DFT results

## La4TeSe2S5 (P1)
optB88-vdW results
remark: doubtful: it includes the strain energy of another functional's geometry
excess enthalpy over a mechanical mixture of P1 La4Se3S5 and P1 La4Te3S5: 36.23 meV per atom